Calculated properties

| compound | symmetry | method | remark | result |
|---|---|---|---|---|
| LiZr3In4 | P4/mmm | DFT-PBEsol | - | bulk modulus B 84 GPa |
| SrCaCoN2 | C2/m | Boltzmann equation in r²SCAN | without scattering by spins | highest-to-lowest directional ratio of lattice thermal conductivity κ_l at 300 K obtained by solving the BTE with r2SCAN force constants 1.30; lowest directional κ_L at 300 K (r2SCAN, phonon BTE) 3.98 W/m·K; isotropic average of the lattice thermal conductivity tensor at 300 K (Boltzmann transport, r2SCAN meta-GGA) 4.53 W/m·K |